Simulation summary

With r2SCAN+rVV10, we obtain for the N2H4 adsorption complex on OH-covered amorphous HfO2, with 6.7 OH groups/nm² (non-dissociative adsorption, θ = 0.84 nm⁻²) (remark: one small patch, and a learned potential made the glass) a shortest bond from adsorbate N to surface Hf of 2.48 Å, a shortest hydrogen bond donated by surface O-H groups, H···N distance of 1.96 Å, a largest Δd(N-H) on adsorption of 0.011 Å and a largest change in nitrogen-nitrogen bond length on adsorption of 0.009 Å.